DFT results

PBE+D4 gives a sheet of ZnSiCS [R3m] (2 layers) (remark: doubtful) a work function of 3.75 eV.

GGA-PBE gives a (11-20)-oriented trigonal AuNiSn<sub>2</sub> surface [P-3m1] (10.4 Å thick layer) a work function of 4.48 eV.

DFT-LDA predicts that a (100)-oriented orthorhombic Fe<sub>3</sub>Ni<sub>2</sub>Pt surface [Cmmm] (5.5 Å thick layer) has a work function of 4.74 eV.

GGA-PBE predicts that a (110)-oriented tetragonal CrN<sub>2</sub>W surface [I4mm] (5.9 Å thick layer) (remark: doubtful) has a work function of 4.12 eV.

GGA-PBEsol gives Br substituting for Te (next to 1 Hf and 2 Zr) in a sheet of HfZrNbTe6 (1 in 18) (remark: doubtful) a work function of 4.61 eV.

GGA-PBE predicts that a (10-10)-oriented trigonal As<sub>2</sub>MoV surface [P-3m1] (5.7 Å thick layer) has a work function of 4.68 eV.

r2SCAN meta-GGA gives As substituting for Se (6-fold site) in a sheet of Sb4SSe2Te3 (1 in 4) (remark: doubtful) a work function of 5.23 eV.

In the lab, the (111) surface of Ni (Fm-3m) shows a work function of 5.22 eV (fcc, single crystal, (111) face, thermionic emission). GGA-PBEsol predicts that a (111)-oriented cubic nickel surface [Fm-3m] (10.0 Å thick layer) has a work function of 5.23 eV.

GGA-PBEsol gives a (001)-oriented monoclinic Al<sub>4</sub>Ga surface [C2/m] (6.1 Å thick layer) a work function of 4.25 eV.

In the lab, GaSb (F-43m) shows a work function of 4.76 eV (single crystal, (110) face, p-type). PBEsol+D3(BJ) predicts that a (110)-oriented tetragonal gallium antimonide surface [P4/mmm] (5.8 Å thick layer) has a work function of 4.74 eV.

vdW-DF predicts that a (001)-oriented monoclinic CoCuTe<sub>4</sub> surface [P2<sub>1</sub>/c] (6.3 Å thick layer) has a work function of 4.67 eV.

optB88-vdW predicts that a free-standing 2D crystal of monoclinic HfSe<sub>2</sub>SnTe<sub>2</sub> [Pm] (number of layers: 2) (remark: doubtful) has a work function of 5.31 eV.

GGA-PBE gives V<sub>Sb</sub><sup>0</sup> in a sheet of BiS<sub>3</sub>Sb (20-atom host supercell) (remark: doubtful) a work function of 6.01 eV.

GGA-PBE gives a (100)-oriented film of Al<sub>2</sub>Cd (≈7-Å-thick layer, film plane {110} in the underlying cubic frame) a work function of 3.98 eV.

GGA-PBEsol gives a (100)-oriented monoclinic In<sub>2</sub>N<sub>5</sub>Sc<sub>2</sub>Y surface [C2/m] (18.7 Å thick layer) a work function of 5.06 eV.

r2SCAN meta-GGA predicts that a (001)-oriented monoclinic AlMn<sub>2</sub>Sb surface [P2<sub>1</sub>] (14.8 Å thick layer) has a work function of 4.19 eV.

GGA-PBEsol predicts that a (100)-oriented tetragonal GeTeTh surface [I4/mmm] (8.3 Å thick layer) (remark: doubtful: the cells may differ in a second way, such as a distortion that only some of them made, so their differences needn't come from the stated change) has a work function of 4.46 eV.

GGA-PBEsol predicts that a (010)-oriented orthorhombic HfSi<sub>2</sub>Ti surface [Pmc2<sub>1</sub>] (10.2 Å thick layer) has a work function of 3.99 eV.

GGA-PBEsol predicts that a (100)-oriented tetragonal Co<sub>2</sub>HfSi<sub>2</sub> surface [I4/mmm] (5.5 Å thick layer) has a work function of 4.63 eV.

GGA-PBE predicts that the (010) surface of WMoGe2Si2 [Cmmm] (12.1 Å film) has a work function of 4.30 eV.

GGA-PBEsol gives a (11-20)-oriented 2H-barium manganite surface [P6<sub>3</sub>/mmc] (8.6 Å thick layer) (remark: not the ground state) a work function of 4.22 eV.

GGA-PBEsol predicts that a (11-20)-oriented NiAs-type PtSn surface (8.2 Å thick layer) has a work function of 4.65 eV.

DFT-LDA predicts that a sheet of NbMoS3Se [Cm] (1 layer) (remark: doubtful) has a work function of 6.17 eV.

revPBE gives a (110)-oriented film of Al<sub>2</sub>Cu (ca. 12 Å thick) a work function of 4.41 eV.